Simulation summary

formula & system & theory & remark & reaction energy from the separated reactants to the adsorbed products [eV] \\
\hline
clean Ru(0001) & reaction RuO4 → RuO3* + O* at a full inhibitor layer of butylamine (bound by BuNH2 → C4H10N* + ½ H2; 2.5 per nm²), cell footprint 1.57 nm² & rev-vdW-DF2//r2SCAN+rVV10 & not checked against measurements; its electronic state is in doubt & -4.33 \\